{"compound": "Cr₃Ir₅", "space_group": "I4/mmm", "method": "r²SCAN", "average Bader volume of Cr [Å3]": 9.3, "average Bader volume of Ir [Å3]": 16.4}